Crystal	System	Theory	Remark	BE(Hf 4f7/2) relative to E_vac of the surface prior to adsorption (single-line experimental calibration) [eV]
amorphous HfO2 with 6.7 OH per nm²	surface Hf atom (bonded to 6 O, and to Cl of the adsorbate; 3.0 Å below the adsorbate-free surface's top heavy atom) beside intact adsorbed AlMeCl2, coverage 0.84 per nm²	r2SCAN ΔSCF on r2SCAN+rVV10 geometries	its lab check passed, but had no case like this; one small patch, and a learned potential made the glass; partly dissociated, with a bond stretched by over 18%; its calibration, in a metal, may not carry over; less sure for a transition metal in a compound	21.02